- BaSrTi2O6 in Fm-3m: PBEsol (remark: doubtful: the cell and its end members may not have kept one structure) energy of mixing ΔE_mix (reference states: SrTiO3 and BaTiO3, both in space group Pm-3m) 7.839 meV atom⁻¹